Computed values

Calculations on Ta(NH3)I4* → TaI4* + NH3* on the N-terminated ε-TaN(10-11) surface with r2SCAN+rVV10//rev-vdW-DF2 (remark: the same calculation in rev-vdW-DF2 missed its lab check) yield an activation barrier from the adsorbed reactant of 0.56 eV.
Calculations on gaseous InMe2(dmae) (name: (2-dimethylaminoethoxo)dimethylindium) with binary-encounter-Bethe (BEB) theory on Hartree-Fock orbitals with an ωB97M-V threshold (remark: not checked against measurements) yield a peak total electron-impact ionization cross section of 23.5 Å² and an electron energy at the peak of the ionization cross section of 80 eV.
With PBE0-D3(BJ)//ωB97X-D3(BJ), we obtain for the gas-phase ligand exchange RuCp2 + AlCl3 → RuCpCl + AlCpCl2 (remark: not checked against measurements) a reaction enthalpy at 298 K of 239.1 kJ/mol.
With r2SCAN+rVV10, we obtain for Sr3Ti2O7 in the Ruddlesden-Popper structure with 2 substitutional Ca on the Sr sublattice per 2-formula-unit cell (lowest arrangement found, stress-free, space group Cc) (remark: not checked against measurements) an effective coordination number of Sr of 9.7, a largest displacement of Sr from its ideal site of 0.08 Å, a mean bond length of Ti of 1.951 Å, a shortest bond of Ti of 1.903 Å, an effective coordination number of Ti of 5.9 and a largest displacement of Ti from its ideal site of 0.12 Å.
With HSE06 ΔSCF on r2SCAN+rVV10 geometries, we obtain for a surface Hf atom (bonded to 5 O, and to O of the adsorbate; 0.7 Å below the adsorbate-free surface's top heavy atom) beside reacted MoO2Cl2 (split into ClMoO2 (on Hf and O) and Cl (on Hf)) on bare (001) surface of monoclinic HfO2 (adsorbed at an areal density of 0.95/nm²) (remark: its lab check passed, but had no case like this; the surface is metastable, as it has a lower form; other products may be lower; less sure for a transition metal in a compound) a core-level Hf 4f7/2 binding-energy shift (relative to the substrate's own line) of -0.13 eV.
With LAK + Boltzmann transport with a constant mean free path, we obtain for D024 TiPt3 [P6_3/mmc, no. 194] (cell and coordinates from the r²SCAN meta-GGA) (remark: the same calculation in r2SCAN missed its lab check) an ordinary weak-field Hall coefficient at 295 K (negative if electron-like) (field along a) of 7.47 ×10⁻¹⁰ m³/C, an ordinary weak-field Hall coefficient at 295 K (negative if electron-like) (field along c) of 96.5 ×10⁻¹⁰ m³/C and an ordinary weak-field Hall coefficient at 295 K (negative if electron-like) (averaged over directions) of 37.1 ×10⁻¹⁰ m³/C.
With HISS, we obtain for an O vacancy holding two H in amorphous In-Ga-Zn oxide (In:Ga:Zn = 2:1:1) (mean over sites) (remark: a learned potential made the glass; not checked against measurements; a larger cell would probably lower r2SCAN's barrier at some sites) a lowest single-hop barrier (charge 0, from two H on metals to H2) of 1.67 eV.
With r2SCAN on HSE06 geometries, we obtain for a nearest-neighbor F_{C}–V_{Si} pair in 4H-SiC (4H, q = +1, S = 1, Si(h) and C(k) sites, approx. Cs point group) (remark: such values missed their lab check; not corrected for spin contamination; values under 150 MHz may be the supercell's) a zero-field splitting D (spin-spin part only) of 2024 MHz and a size of the zero-field splitting E (spin-spin part only) of 34 MHz.
With HSE06 on r2SCAN geometries, we obtain for an O atom (bonded to 2 In and 2 Zn; 2.93 Å from the defect) at an O vacancy holding one H (charge +1; as H on metal; the missing O was bonded to 3 In and 1 Zn; nearest metals Zn at 2.0 Å, In at 2.1 Å, In at 2.2 Å, In at 2.7 Å and Zn at 2.8 Å) in a-In-Zn-O (cation ratio In:Zn = 1:3) (remark: such values missed their lab check; a learned potential made the glass; the sign means little, as η is near 1) a quadrupole coupling C_Q of ¹⁷O of 3.35 MHz.
With rev-vdW-DF2, we obtain for near-surface H diffusion into the Si-terminated (112) slab of tetragonal WSi2 (1.2 × 10¹⁴ H atoms/cm², from the preferred adsorption site to the preferred site up to 2.15 Å below the surface) (remark: not checked against measurements) an overall barrier (without zero-point energy) of 1.79 eV, a zero-point correction to the barrier of -0.05 eV and a rate prefactor (300 °C) of 1.1e+13 s⁻¹.
Calculations on gaseous ClF5 (name: chlorine pentafluoride) with ωB97X-D3(BJ) yield a zero-point energy of 0.391 eV, a lowest harmonic wavenumber of 292 cm-1 and a highest harmonic wavenumber of 782 cm-1.
Calculations on a Zn atom (bonded to 3 O; to 4 O without the defect; 2.79 Å from the defect) at an O vacancy holding two H (charge 0; as two H on metals; the missing O was bonded to 4 Zn; nearest metals Zn at 1.7 Å, Zn at 1.8 Å, Zn at 2.8 Å, Zn at 2.9 Å and Zn at 3.7 Å) in a-Ga-Zn-O (cation ratio Ga:Zn = 1:5) with HSE06 on r2SCAN geometries (remark: such values missed their lab check; a learned potential made the glass) yield a quadrupole coupling C_Q of ⁶⁷Zn of 57.0 MHz.